Relaxed structures from a DFT study of an adlayer of CH3O on Si/Ti-terminated Ti5Si3(0001)

They can include metastable forms and reference structures, such as a clean host or a free molecule. Learned potentials proposed many of the starting structures, and made any amorphous part.

A slab (C13H39O13Si36Ti54, net moment 1.2 μB), relaxed in rev-vdW-DF2 with the first 48 atoms held:
155
Lattice="12.894 0 0 -6.447 11.1665 0 0 0 25" pbc="T T F"
Si 6.447 0.807 6
Si 2.525 1.458 6
Si 10.369 1.458 6
Ti 0 1.858 6
Ti 4.838 2.793 6
Ti 8.056 2.793 6
Si 0 4.529 6
Si 3.922 5.18 6
Si 8.972 5.18 6
Ti 6.447 5.58 6
Ti -1.609 6.515 6
Ti 1.609 6.515 6
Si 6.447 8.251 6
Si -2.525 8.902 6
Si 2.525 8.902 6
Ti 0 9.303 6
Ti -4.838 10.237 6
Ti 4.838 10.237 6
Ti 4.298 0 7.276
Ti 8.596 0 7.276
Ti -2.149 3.722 7.276
Ti 2.149 3.722 7.276
Ti -4.298 7.444 7.276
Ti 4.298 7.444 7.276
Ti 1.609 0.929 8.552
Ti 11.285 0.929 8.552
Ti 6.447 1.864 8.552
Si 3.922 2.264 8.552
Si 8.972 2.264 8.552
Si 0 2.915 8.552
Ti 4.838 4.651 8.552
Ti 8.056 4.651 8.552
Ti 0 5.586 8.552
Si -2.525 5.987 8.552
Si 2.525 5.987 8.552
Si 6.447 6.637 8.552
Ti -1.609 8.373 8.552
Ti 1.609 8.373 8.552
Ti 6.447 9.308 8.552
Si -3.922 9.709 8.552
Si 3.922 9.709 8.552
Si 0 10.36 8.552
Ti 4.298 0 9.829
Ti 8.596 0 9.829
Ti -2.149 3.722 9.829
Ti 2.149 3.722 9.829
Ti -4.298 7.444 9.829
Ti 4.298 7.444 9.829
Ti 0.01 1.81 11.001
Ti 8.053 2.841 10.983
Ti 6.458 5.552 11.03
Ti -1.569 6.544 11.037
Ti 1.572 6.516 11.048
Ti -0.014 9.276 11.029
Ti -4.891 10.262 11.027
Si 2.559 1.473 11.141
Si 10.345 1.467 11.101
Ti 4.899 2.805 11.053
Si 3.905 5.186 11.093
Ti 4.846 10.263 11.064
Si 6.476 0.759 11.208
Si -0.01 4.472 11.226
Si 9.023 5.218 11.194
Si 6.424 8.213 11.195
Si -2.574 8.932 11.2
Si 2.526 8.909 11.157
Ti 2.236 3.733 12.43
Ti 4.301 0.043 12.474
Ti 10.707 3.638 12.532
Ti 4.226 7.356 12.468
Ti 8.567 7.447 12.48
Ti 2.218 11.158 12.536
Si 0.116 2.949 13.35
Si 8.623 2.355 13.406
Si -2.551 5.954 13.41
Si 6.376 6.627 13.441
Si 4.054 9.593 13.449
Si -3.918 9.732 13.408
Si 0.004 10.348 13.431
Ti 11.46 0.902 13.479
Si 3.939 2.303 13.488
Si 2.46 5.938 13.496
Ti 1.515 8.245 13.793
Ti 1.626 0.931 13.872
Ti -0.022 5.528 13.943
Ti -1.662 8.393 13.881
Ti 6.53 9.243 13.927
Ti 7.952 4.771 13.954
Ti 4.784 4.672 14.118
Ti 6.314 1.792 14.151
O 10.237 2.421 14.299
O 3.394 11.015 14.411
O 12.793 0.038 14.773
O -0.082 7.422 14.842
O 6.405 3.728 15.02
O 2.294 8.479 15.436
O 2.104 1.297 15.594
C 10.412 2.923 15.648
H -1.981 3.89 15.585
O 0.017 4.872 15.647
O 8.553 5.196 15.625
O -2.195 8.842 15.568
C 9.232 0.069 15.709
H 8.703 1.026 15.665
O 6.57 8.661 15.652
O 6.253 1.099 15.826
O 4.204 5.024 15.812
H 4.005 7.464 15.926
H 2.062 10.439 15.893
H 9.429 3.026 16.122
C 12.689 0.109 16.207
H 11.028 2.206 16.203
H -3.449 6.915 16.317
C -0.03 7.466 16.289
C 3.314 8.212 16.344
H 2.743 3.073 16.375
H -3.983 9.414 16.409
H -2.707 10.655 16.386
H 10.007 0.088 16.483
H -0.296 1.16 16.515
H 3.895 1.723 16.514
C 6.491 3.729 16.458
H 6.425 6.811 16.528
C -2.896 9.578 16.518
H 5.377 10.688 16.538
C 2.823 1.992 16.557
H 0.416 3.123 16.648
C 9.248 5.873 16.619
H 0.85 6.909 16.628
H 0.041 8.511 16.609
H 3.895 9.123 16.568
H -0.945 7.013 16.688
H -5.746 10.858 16.66
H 7.411 3.213 16.768
C 0.183 4.186 16.838
H 6.519 4.762 16.823
H -2.668 5.391 16.816
C 6.569 7.875 16.793
H 5.625 3.2 16.869
H -0.123 10.515 16.9
C 6.335 0.444 17.045
C 3.842 5.196 17.14
H 2.805 5.569 17.215
H 2.888 7.843 17.297
H 7.525 7.973 17.336
H 1.009 4.616 17.433
H -0.733 4.24 17.461
H 5.759 8.182 17.483
H -2.586 9.277 17.539
H 7.265 0.718 17.582
H 2.436 1.762 17.572
H 4.503 5.927 17.642
H 8.673 5.866 17.566
H 5.482 0.712 17.696
H 3.906 4.247 17.704

A slab (C13H39O13Si36Ti54, net moment 1.1 μB), relaxed in rev-vdW-DF2 with the first 48 atoms held:
155
Lattice="12.894 0 0 -6.447 11.1665 0 0 0 25" pbc="T T F"
Si 6.447 0.807 6
Si 2.525 1.458 6
Si 10.369 1.458 6
Ti 0 1.858 6
Ti 4.838 2.793 6
Ti 8.056 2.793 6
Si 0 4.529 6
Si 3.922 5.18 6
Si 8.972 5.18 6
Ti 6.447 5.58 6
Ti -1.609 6.515 6
Ti 1.609 6.515 6
Si 6.447 8.251 6
Si -2.525 8.902 6
Si 2.525 8.902 6
Ti 0 9.303 6
Ti -4.838 10.237 6
Ti 4.838 10.237 6
Ti 4.298 0 7.276
Ti 8.596 0 7.276
Ti -2.149 3.722 7.276
Ti 2.149 3.722 7.276
Ti -4.298 7.444 7.276
Ti 4.298 7.444 7.276
Ti 1.609 0.929 8.552
Ti 11.285 0.929 8.552
Ti 6.447 1.864 8.552
Si 3.922 2.264 8.552
Si 8.972 2.264 8.552
Si 0 2.915 8.552
Ti 4.838 4.651 8.552
Ti 8.056 4.651 8.552
Ti 0 5.586 8.552
Si -2.525 5.987 8.552
Si 2.525 5.987 8.552
Si 6.447 6.637 8.552
Ti -1.609 8.373 8.552
Ti 1.609 8.373 8.552
Ti 6.447 9.308 8.552
Si -3.922 9.709 8.552
Si 3.922 9.709 8.552
Si 0 10.36 8.552
Ti 4.298 0 9.829
Ti 8.596 0 9.829
Ti -2.149 3.722 9.829
Ti 2.149 3.722 9.829
Ti -4.298 7.444 9.829
Ti 4.298 7.444 9.829
Ti 4.865 2.807 11.021
Ti 7.999 2.825 10.999
Ti 6.466 5.543 11.034
Ti 1.575 6.544 11.033
Ti -1.569 6.552 11.025
Ti 0.002 9.264 11.042
Ti -4.878 10.271 11.018
Ti 4.876 10.256 11.014
Ti -0.034 1.839 11.138
Si -0.01 4.518 11.137
Si 6.437 0.768 11.159
Si 2.547 1.498 11.217
Si 10.312 1.478 11.182
Si 3.9 5.197 11.153
Si 9.038 5.188 11.208
Si 6.46 8.216 11.168
Si -2.561 8.928 11.169
Si 2.568 8.921 11.176
Ti 4.329 7.422 12.438
Ti 2.134 3.807 12.49
Ti -4.277 7.43 12.47
Ti 2.126 11.146 12.47
Ti -2.146 11.157 12.471
Ti -2.091 3.655 12.572
Si 3.908 2.293 13.402
Si 8.829 2.285 13.354
Si -2.455 5.981 13.435
Si 6.462 6.637 13.438
Si -3.953 9.701 13.412
Si 3.923 9.651 13.389
Si 2.544 6.067 13.46
Si -0.003 10.354 13.459
Si 0.174 2.853 13.566
Ti 11.15 0.812 13.873
Ti 6.369 1.851 13.93
Ti 4.852 4.656 13.902
Ti -1.672 8.402 13.914
Ti 6.43 9.349 13.888
Ti 1.705 0.875 13.96
Ti 8.071 4.706 13.965
Ti 0.123 5.726 13.994
Ti 1.669 8.411 13.998
O -1.367 2.853 14.479
O -0.051 0.095 14.866
O 6.459 3.722 14.884
O -0.019 7.573 14.912
O 10.331 0.692 15.518
O 2.312 1.155 15.644
O 6.208 1.166 15.605
O 4.249 4.96 15.578
O -2.358 8.663 15.577
O 6.346 8.692 15.579
O 0.271 5.038 15.689
O 8.605 5.137 15.65
O 2.322 8.668 15.671
H 9.943 3.049 15.759
C -1.886 3.291 15.755
H -1.762 4.369 15.814
H 2.043 11.081 15.948
C -0.055 0.098 16.317
C 9.194 0.681 16.308
H 8.664 1.65 16.264
C 6.454 3.721 16.334
H 5.123 7.221 16.309
H 6.865 6.888 16.409
C -0.057 7.636 16.358
H -4.217 8.399 16.415
H -1.413 10.84 16.384
H 3.768 2.293 16.527
H 2.738 6 16.472
C 6.103 7.68 16.501
H -3.551 10.046 16.518
C 5.912 0.289 16.639
H -1.364 2.76 16.558
H -2.824 6.182 16.644
C -3.29 8.975 16.562
H -0.024 1.139 16.666
H 5.565 3.189 16.687
H 7.356 3.211 16.693
H 6.439 4.756 16.691
C 3.518 5.255 16.711
H -0.933 7.084 16.716
H -0.134 8.686 16.662
H -5.621 10.727 16.681
H 5.477 10.782 16.671
C 2.902 1.66 16.79
C 9.178 5.557 16.84
H 0.86 7.199 16.756
H 3.882 9.393 16.793
H 0.315 10.775 16.831
C 2.941 8.829 16.904
C 0.362 4.673 17.027
H 0.699 3.624 17.121
H 3.031 4.349 17.103
H 9.461 0.481 17.365
H 3.249 0.843 17.448
H 2.179 2.266 17.368
H 8.466 6.158 17.435
H 3.173 7.852 17.359
H 9.479 4.69 17.461
H -0.614 4.766 17.537
H 4.173 5.661 17.509
H 6.123 8.086 17.533
H 5.708 0.85 17.573
H 1.075 5.31 17.574
H -2.876 8.747 17.566
H 2.28 9.377 17.602

A slab (C13H39O13Si36Ti54, net moment 1 μB), relaxed in rev-vdW-DF2 with the first 48 atoms held:
155
Lattice="12.894 0 0 -6.447 11.1665 0 0 0 25" pbc="T T F"
Si 6.447 0.807 6
Si 2.525 1.458 6
Si 10.369 1.458 6
Ti 0 1.858 6
Ti 4.838 2.793 6
Ti 8.056 2.793 6
Si 0 4.529 6
Si 3.922 5.18 6
Si 8.972 5.18 6
Ti 6.447 5.58 6
Ti -1.609 6.515 6
Ti 1.609 6.515 6
Si 6.447 8.251 6
Si -2.525 8.902 6
Si 2.525 8.902 6
Ti 0 9.303 6
Ti -4.838 10.237 6
Ti 4.838 10.237 6
Ti 4.298 0 7.276
Ti 8.596 0 7.276
Ti -2.149 3.722 7.276
Ti 2.149 3.722 7.276
Ti -4.298 7.444 7.276
Ti 4.298 7.444 7.276
Ti 1.609 0.929 8.552
Ti 11.285 0.929 8.552
Ti 6.447 1.864 8.552
Si 3.922 2.264 8.552
Si 8.972 2.264 8.552
Si 0 2.915 8.552
Ti 4.838 4.651 8.552
Ti 8.056 4.651 8.552
Ti 0 5.586 8.552
Si -2.525 5.987 8.552
Si 2.525 5.987 8.552
Si 6.447 6.637 8.552
Ti -1.609 8.373 8.552
Ti 1.609 8.373 8.552
Ti 6.447 9.308 8.552
Si -3.922 9.709 8.552
Si 3.922 9.709 8.552
Si 0 10.36 8.552
Ti 4.298 0 9.829
Ti 8.596 0 9.829
Ti -2.149 3.722 9.829
Ti 2.149 3.722 9.829
Ti -4.298 7.444 9.829
Ti 4.298 7.444 9.829
Ti 4.871 2.825 11.029
Ti 7.991 2.839 10.992
Ti 6.47 5.553 11.043
Ti -1.563 6.544 11.018
Ti 1.586 6.509 11.047
Ti -0.015 9.26 11.043
Ti -4.879 10.265 11.02
Si 6.428 0.78 11.103
Si 10.282 1.501 11.143
Ti -0.051 1.813 11.106
Si 6.44 8.238 11.148
Si 2.529 8.885 11.131
Si 2.546 1.474 11.16
Si -0.001 4.497 11.164
Si 3.906 5.221 11.19
Si 9.035 5.199 11.203
Si -2.571 8.927 11.19
Ti 4.829 10.281 11.156
Ti 2.067 11.123 12.41
Ti 4.326 0.022 12.466
Ti -2.117 3.671 12.549
Ti 2.21 3.726 12.47
Ti 8.57 7.44 12.47
Ti 4.336 7.489 12.504
Si 8.881 2.229 13.333
Si -2.508 5.987 13.405
Si 2.595 5.982 13.428
Si -3.913 9.709 13.409
Ti 11.328 0.873 13.514
Si 3.987 2.307 13.453
Si 0.126 2.929 13.485
Si 6.441 6.59 13.483
Si -0.016 10.305 13.479
Si 3.781 9.704 13.624
Ti 0.068 5.654 13.763
Ti 1.58 8.306 13.831
Ti 6.501 9.3 13.838
Ti 1.724 0.903 13.867
Ti 8.087 4.67 13.924
Ti -1.654 8.384 13.943
Ti 6.422 1.807 13.967
Ti 4.856 4.652 14.098
O -1.319 2.66 14.566
O -0.02 0.098 14.71
O -0.035 7.427 14.839
O 6.526 3.671 14.923
O 3.911 10.861 14.999
O 0.288 4.888 15.425
O 2.288 8.443 15.532
O 6.382 1.099 15.639
O 2.297 1.19 15.566
O 8.677 5.081 15.594
O -2.234 8.719 15.63
O 6.477 8.72 15.558
H 8.9 1.015 15.676
H 9.932 3.005 15.748
C 11.024 3.071 15.835
O 4.323 4.952 15.82
H 2.062 3.993 15.925
C 9.398 0.085 15.986
H -1.568 4.103 16.024
H 3.998 7.415 16.003
H 2.199 10.467 16.101
C -0.074 0.151 16.156
C 1.052 4.164 16.332
C -0.001 7.369 16.285
H 3.895 2.193 16.37
C 6.638 3.626 16.363
H -2.914 6.419 16.437
H 6.42 6.831 16.364
C 3.303 8.152 16.438
H -3.824 9.763 16.402
H -0.03 1.198 16.474
H 0.597 3.179 16.541
H 5.456 10.836 16.503
H 11.383 2.402 16.628
H 7.563 3.1 16.637
H -0.882 6.819 16.638
H 0.91 6.856 16.602
H -0.105 10.454 16.603
H -5.655 10.791 16.569
C 3.025 1.581 16.676
C 9.262 5.629 16.723
C 6.568 7.888 16.663
H -0.01 8.391 16.681
H 3.879 9.057 16.698
C -2.925 9.206 16.727
C 6.368 0.373 16.817
H 5.777 3.087 16.771
H 6.668 4.648 16.753
H 9.933 0.248 16.938
H 7.559 7.984 17.135
H 3.39 0.698 17.228
C 4.092 5.086 17.186
H 1.123 4.71 17.293
H 9.797 4.858 17.309
H -2.283 9.88 17.321
H 5.484 0.63 17.426
H 7.265 0.59 17.429
H 2.4 2.173 17.371
H 3.132 5.59 17.374
H 8.496 6.069 17.387
H 2.87 7.747 17.373
H 5.804 8.155 17.419
H -3.239 8.379 17.39
H 4.058 4.099 17.684
H 4.888 5.683 17.669

A slab (C14H42O14Si36Ti54, net moment 0.9 μB), relaxed in rev-vdW-DF2 with the first 48 atoms held:
160
Lattice="12.894 0 0 -6.447 11.1665 0 0 0 25" pbc="T T F"
Si 6.447 0.807 6
Si 2.525 1.458 6
Si 10.369 1.458 6
Ti 0 1.858 6
Ti 4.838 2.793 6
Ti 8.056 2.793 6
Si 0 4.529 6
Si 3.922 5.18 6
Si 8.972 5.18 6
Ti 6.447 5.58 6
Ti -1.609 6.515 6
Ti 1.609 6.515 6
Si 6.447 8.251 6
Si -2.525 8.902 6
Si 2.525 8.902 6
Ti 0 9.303 6
Ti -4.838 10.237 6
Ti 4.838 10.237 6
Ti 4.298 0 7.276
Ti 8.596 0 7.276
Ti -2.149 3.722 7.276
Ti 2.149 3.722 7.276
Ti -4.298 7.444 7.276
Ti 4.298 7.444 7.276
Ti 1.609 0.929 8.552
Ti 11.285 0.929 8.552
Ti 6.447 1.864 8.552
Si 3.922 2.264 8.552
Si 8.972 2.264 8.552
Si 0 2.915 8.552
Ti 4.838 4.651 8.552
Ti 8.056 4.651 8.552
Ti 0 5.586 8.552
Si -2.525 5.987 8.552
Si 2.525 5.987 8.552
Si 6.447 6.637 8.552
Ti -1.609 8.373 8.552
Ti 1.609 8.373 8.552
Ti 6.447 9.308 8.552
Si -3.922 9.709 8.552
Si 3.922 9.709 8.552
Si 0 10.36 8.552
Ti 4.298 0 9.829
Ti 8.596 0 9.829
Ti -2.149 3.722 9.829
Ti 2.149 3.722 9.829
Ti -4.298 7.444 9.829
Ti 4.298 7.444 9.829
Ti 4.891 2.828 11.039
Ti 7.996 2.801 10.984
Si 8.96 5.195 11.012
Ti 6.415 5.519 10.986
Ti 1.567 6.52 11.031
Ti -0.03 9.252 11.01
Ti -4.899 10.269 10.971
Si 2.536 1.483 11.124
Ti -0.032 1.822 11.141
Ti -1.603 6.537 11.054
Si 2.517 8.887 11.085
Si 6.441 0.757 11.158
Si 10.309 1.519 11.199
Si -0.022 4.515 11.158
Si 3.857 5.209 11.224
Si 6.467 8.177 11.244
Ti 4.844 10.262 11.192
Si -2.598 8.916 11.258
Ti 2.159 11.094 12.392
Ti 4.288 0.069 12.453
Ti 2.113 3.677 12.503
Ti -2.25 3.985 12.495
Ti 4.25 7.518 12.494
Ti -4.101 7.213 12.652
Ti 7.786 4.452 13.3
Si -3.977 9.706 13.27
Si 9.045 2.202 13.36
Si 2.532 5.965 13.428
Si 6.433 6.599 13.367
Si 0.036 10.391 13.397
Si 3.987 2.336 13.452
Ti 11.377 0.83 13.619
Si -0.134 3.018 13.585
Ti 1.67 0.909 13.737
Si 3.759 9.674 13.71
Ti 0.006 5.574 13.793
Ti 1.45 8.292 13.799
Ti 6.447 9.208 13.816
Ti 6.463 1.8 13.932
Ti 4.8 4.691 14.068
Ti -1.7 8.768 14.121
Si -2.781 5.389 14.42
O 6.579 3.741 14.73
O -3.057 7.143 14.657
O -6.373 11.09 14.69
O -0.301 7.401 14.783
O -0.813 2.225 15.038
O 4 10.728 15.129
O 2.284 1.218 15.423
O 0.325 4.917 15.504
O 2.047 8.391 15.538
O 6.297 8.573 15.522
H -4.267 8.499 15.628
O 6.515 1.228 15.667
H 9.053 0.974 15.751
H 8.122 6.793 15.769
C -3.917 7.476 15.778
O -1.977 9.516 15.768
H 10.289 2.742 15.934
H 2.237 4.29 15.887
O 4.448 4.962 15.857
O 9.67 4.914 15.965
C 6.973 3.863 16.107
H 3.737 7.361 16.07
H 2.165 10.445 16.065
C -6.308 11.097 16.14
C 2.995 11.159 16.052
H 4.152 1.004 16.225
C -1.537 2.666 16.178
H 7.93 3.347 16.248
C -0.28 7.398 16.237
H 3.483 2.648 16.274
C 1.235 4.272 16.342
C 3.228 1.58 16.375
H 7.083 4.928 16.354
H 0.302 0.951 16.486
H 0.954 3.218 16.511
H -1.167 3.645 16.49
C 2.94 7.978 16.517
H -5.456 10.483 16.455
H 5.656 10.683 16.537
H 0.509 6.736 16.591
H -1.248 7.024 16.596
H -0.11 8.417 16.595
H 6.204 3.408 16.737
H -3.348 7.389 16.706
H 6.056 6.95 16.752
C 6.228 8.04 16.794
C 6.668 0.852 16.991
H 11.499 1.93 16.986
H 3.396 8.848 17.024
H 9.906 0.066 17.051
C -2.381 9.72 17.081
H -3.458 9.964 17.132
H 0.282 10.919 17.086
C 4.325 4.97 17.243
H 1.269 4.782 17.327
H 2.413 7.384 17.291
H 7.586 1.287 17.433
H 2.831 1.397 17.395
C 9.846 5.02 17.352
H 7.164 8.227 17.36
H 5.406 8.496 17.374
H -1.828 10.55 17.543
H 5.815 1.204 17.605
H 4.171 3.949 17.641
H -2.071 5.456 17.622
H 3.467 5.583 17.562
H 5.23 5.38 17.73
H -2.202 8.82 17.703
H 9.786 4.013 17.804
H 9.048 5.636 17.804

A slab (C14H42O14Si36Ti54, net moment 1 μB), relaxed in rev-vdW-DF2 with the first 48 atoms held:
160
Lattice="12.894 0 0 -6.447 11.1665 0 0 0 25" pbc="T T F"
Si 6.447 0.807 6
Si 2.525 1.458 6
Si 10.369 1.458 6
Ti 0 1.858 6
Ti 4.838 2.793 6
Ti 8.056 2.793 6
Si 0 4.529 6
Si 3.922 5.18 6
Si 8.972 5.18 6
Ti 6.447 5.58 6
Ti -1.609 6.515 6
Ti 1.609 6.515 6
Si 6.447 8.251 6
Si -2.525 8.902 6
Si 2.525 8.902 6
Ti 0 9.303 6
Ti -4.838 10.237 6
Ti 4.838 10.237 6
Ti 4.298 0 7.276
Ti 8.596 0 7.276
Ti -2.149 3.722 7.276
Ti 2.149 3.722 7.276
Ti -4.298 7.444 7.276
Ti 4.298 7.444 7.276
Ti 1.609 0.929 8.552
Ti 11.285 0.929 8.552
Ti 6.447 1.864 8.552
Si 3.922 2.264 8.552
Si 8.972 2.264 8.552
Si 0 2.915 8.552
Ti 4.838 4.651 8.552
Ti 8.056 4.651 8.552
Ti 0 5.586 8.552
Si -2.525 5.987 8.552
Si 2.525 5.987 8.552
Si 6.447 6.637 8.552
Ti -1.609 8.373 8.552
Ti 1.609 8.373 8.552
Ti 6.447 9.308 8.552
Si -3.922 9.709 8.552
Si 3.922 9.709 8.552
Si 0 10.36 8.552
Ti 4.298 0 9.829
Ti 8.596 0 9.829
Ti -2.149 3.722 9.829
Ti 2.149 3.722 9.829
Ti -4.298 7.444 9.829
Ti 4.298 7.444 9.829
Ti 4.896 2.837 11.038
Ti 8.014 2.787 10.993
Si 8.941 5.192 10.991
Ti 6.396 5.519 10.976
Ti -1.595 6.535 11.03
Ti 1.542 6.528 11.004
Ti -0.034 9.252 11.021
Ti -4.891 10.279 10.987
Si -0.027 4.515 11.078
Si 2.517 8.895 11.08
Si 6.442 0.759 11.159
Si 2.56 1.504 11.183
Si 10.328 1.506 11.213
Si 3.837 5.212 11.246
Si 6.482 8.18 11.232
Ti 4.857 10.254 11.202
Ti 0.003 1.893 11.255
Si -2.601 8.911 11.25
Ti 2.162 11.086 12.412
Ti 4.309 0.029 12.462
Ti -2.274 4.014 12.478
Ti 4.276 7.557 12.464
Ti 2.022 3.72 12.555
Ti -4.097 7.188 12.654
Ti 7.751 4.444 13.256
Si -3.952 9.671 13.299
Si 9.025 2.203 13.388
Si 3.915 2.314 13.401
Ti -0.103 5.699 13.393
Si 2.575 6.034 13.351
Si 6.427 6.595 13.357
Si 0.04 10.365 13.435
Ti 1.624 0.837 13.705
Ti 11.322 0.753 13.696
Si 3.725 9.644 13.749
Si -0.421 2.988 13.752
Ti 1.442 8.281 13.809
Ti 6.455 9.187 13.817
Ti 6.432 1.802 13.904
Ti 4.755 4.686 14.011
Ti -1.67 8.71 14.154
Si -2.812 5.345 14.441
O 0.784 4.053 14.472
O 6.52 3.74 14.673
O -3.07 7.104 14.659
O -0.302 7.244 14.696
O 6.493 11.055 14.732
O -0.937 2.183 15.221
O 3.972 10.646 15.213
O 2.278 1.124 15.395
O 6.302 8.524 15.515
O 1.973 8.305 15.576
O 6.494 1.274 15.654
H -4.259 8.458 15.666
H 9.008 0.897 15.796
C 1.302 4.008 15.822
O 4.378 4.903 15.814
H 8.125 6.752 15.782
C -3.906 7.431 15.793
H 2.128 4.725 15.857
O -1.832 9.317 15.885
H 4.111 0.473 16.027
H 1.66 2.993 16.018
C 7.013 3.939 16.003
H 2.071 10.369 16.018
H 8.011 3.482 16.084
O -2.771 4.938 16.072
C -0.229 6.969 16.116
H 3.655 7.271 16.128
C 2.913 11.066 16.084
H 3.808 2.211 16.245
H 10.197 2.665 16.202
H 7.064 5.019 16.204
C -6.287 11.03 16.177
C 3.339 1.209 16.291
H 0.62 6.307 16.309
C 11.25 2.448 16.422
H -1.162 6.486 16.43
H 0.338 0.876 16.543
H 0.502 4.278 16.523
H -5.429 10.405 16.454
C 2.852 7.886 16.565
H 5.684 10.612 16.59
H 6.335 3.463 16.718
H 5.908 6.884 16.682
H -3.325 7.328 16.711
H -0.069 7.907 16.655
C 6.164 7.956 16.765
H -1.201 3.305 16.945
C 6.608 0.904 16.981
H 11.318 1.56 17.065
H 3.301 8.752 17.086
H 0.28 10.976 17.079
H 3.309 11.089 17.114
C 4.232 4.806 17.192
C -2.145 9.426 17.235
H 2.978 1.027 17.325
H 2.316 7.287 17.331
H 5.366 8.455 17.344
C 9.728 5.011 17.415
H 7.099 8.052 17.356
H -3.219 9.648 17.381
H 7.483 1.387 17.462
H 4.203 3.75 17.526
H 3.297 5.287 17.537
H 8.731 5.462 17.546
H 5.71 1.206 17.557
H 5.066 5.301 17.727
H -1.571 10.237 17.713
H 9.698 3.995 17.848
H -1.913 8.491 17.784
H -2.442 5.606 18.003

A slab (C14H42O14Si36Ti54, net moment 1.1 μB), relaxed in rev-vdW-DF2 with the first 48 atoms held:
160
Lattice="12.894 0 0 -6.447 11.1665 0 0 0 25" pbc="T T F"
Si 6.447 0.807 6
Si 2.525 1.458 6
Si 10.369 1.458 6
Ti 0 1.858 6
Ti 4.838 2.793 6
Ti 8.056 2.793 6
Si 0 4.529 6
Si 3.922 5.18 6
Si 8.972 5.18 6
Ti 6.447 5.58 6
Ti -1.609 6.515 6
Ti 1.609 6.515 6
Si 6.447 8.251 6
Si -2.525 8.902 6
Si 2.525 8.902 6
Ti 0 9.303 6
Ti -4.838 10.237 6
Ti 4.838 10.237 6
Ti 4.298 0 7.276
Ti 8.596 0 7.276
Ti -2.149 3.722 7.276
Ti 2.149 3.722 7.276
Ti -4.298 7.444 7.276
Ti 4.298 7.444 7.276
Ti 1.609 0.929 8.552
Ti 11.285 0.929 8.552
Ti 6.447 1.864 8.552
Si 3.922 2.264 8.552
Si 8.972 2.264 8.552
Si 0 2.915 8.552
Ti 4.838 4.651 8.552
Ti 8.056 4.651 8.552
Ti 0 5.586 8.552
Si -2.525 5.987 8.552
Si 2.525 5.987 8.552
Si 6.447 6.637 8.552
Ti -1.609 8.373 8.552
Ti 1.609 8.373 8.552
Ti 6.447 9.308 8.552
Si -3.922 9.709 8.552
Si 3.922 9.709 8.552
Si 0 10.36 8.552
Ti 4.298 0 9.829
Ti 8.596 0 9.829
Ti -2.149 3.722 9.829
Ti 2.149 3.722 9.829
Ti -4.298 7.444 9.829
Ti 4.298 7.444 9.829
Ti 4.878 2.834 11.011
Ti 8 2.83 10.996
Ti 6.457 5.554 11.026
Ti 1.543 6.513 11.006
Ti -0.014 9.255 11.026
Ti -4.888 10.278 10.997
Si 6.444 0.777 11.12
Si 10.3 1.476 11.126
Ti -0.04 1.806 11.081
Ti -1.602 6.551 11.092
Si 2.522 8.871 11.076
Si 2.563 1.49 11.174
Si -0.023 4.489 11.156
Si 3.9 5.237 11.175
Si 9 5.19 11.216
Si 6.462 8.207 11.217
Si -2.579 8.941 11.152
Ti 4.821 10.238 11.198
Ti 2.202 3.774 12.45
Ti 2.141 11.056 12.38
Ti 4.351 0.001 12.452
Ti 4.296 7.542 12.502
Ti 10.745 3.595 12.585
Ti -4.212 7.465 12.562
Si 8.836 2.147 13.344
Si 3.947 2.27 13.376
Si 0.134 2.932 13.435
Si 2.539 6.066 13.387
Si 6.478 6.62 13.416
Si -3.989 9.819 13.353
Si 0.067 10.341 13.445
Ti 11.327 0.856 13.516
Si -2.517 5.834 13.458
Ti 0.109 5.613 13.74
Si 3.775 9.688 13.739
Ti 1.705 0.954 13.839
Ti 4.806 4.686 13.806
Ti 7.984 4.466 13.897
Ti 6.465 9.313 13.891
Ti 6.407 1.796 13.973
Ti 1.474 8.306 14.032
Ti -1.667 8.707 14.089
O -1.298 2.659 14.522
O -3.099 7.181 14.508
O -0.008 0.141 14.729
O 6.314 3.678 14.844
O -0.292 7.36 14.851
O 3.963 10.864 15.08
O 0.368 4.856 15.406
O 2.312 1.24 15.532
O 4.251 5.165 15.482
O 8.633 4.677 15.631
O 6.361 8.757 15.625
O 6.463 1.133 15.677
H 8.125 6.762 15.669
C -3.871 7.376 15.717
H -4.158 8.428 15.725
O -1.956 9.443 15.741
H 9.182 1.212 15.796
H 10.015 2.971 15.753
C 11.102 3.039 15.818
O 1.934 8.529 15.794
H 2.026 10.759 15.804
H 2.176 4.052 15.92
C 9.396 0.151 15.973
H -1.488 4.07 16.018
H 4.138 7.129 16.046
C -0.013 0.199 16.173
H 4.195 1.174 16.312
C 6.241 3.734 16.286
C 1.15 4.143 16.308
C -0.366 7.212 16.291
C 3.836 6.126 16.388
H 0.105 1.24 16.49
C 3.207 1.608 16.525
H 0.755 3.126 16.471
H 2.739 6.119 16.479
H -1.27 6.638 16.54
H 11.49 2.358 16.585
H 3.321 2.705 16.569
H 5.288 3.307 16.611
H 6.299 4.781 16.604
H -3.253 7.126 16.584
H -5.603 10.8 16.557
H 5.502 10.94 16.553
H 7.07 3.162 16.703
H 0.505 6.663 16.65
H -0.406 8.204 16.746
H 6.351 7.174 16.946
C 6.352 8.28 16.923
H -3.536 10.072 16.902
H 9.757 0.013 17.007
C 6.611 0.715 16.988
C 8.944 4.723 16.984
C -2.496 9.705 16.994
H 0.148 10.778 17.049
C 2.26 8.631 17.14
H -2.931 5.119 17.156
H 1.173 4.657 17.292
H 3.324 8.901 17.273
H 7.563 1.073 17.426
H 8.903 3.718 17.447
H 4.272 5.929 17.39
H 2.852 1.256 17.515
H 8.238 5.368 17.542
H 5.454 8.627 17.469
H 7.24 8.636 17.485
H -1.915 10.475 17.522
H 5.797 1.108 17.628
H -2.505 8.799 17.631
H 1.649 9.403 17.641
H 2.086 7.677 17.671
